First-principles data

At the GGA-PBEsol level, SrLaInO4 [I4mm] shows a hole effective mass mh* harmonically averaged over directions of 0.699 m_0.

According to r²SCAN, Fe3CoPdNi [P3m1] has a N(E) within ~0.2 eV of EF of 0.637 states/eV per atom, a spin polarization near EF of -59.19 %, a max. atomic spin moment ms of 3.024 μB and an atomic orbital magnetic moment (most magnetic element) of 0.055 μB.

According to r²SCAN, BaSr2CaMg4Co4Ge8 [I4/mmm] has a V/N of 20.3 A^3/atom.

According to GGA-PBEsol, Sc4CuAuAg6 [I4mm] has an E_form of -0.39 eV per atom.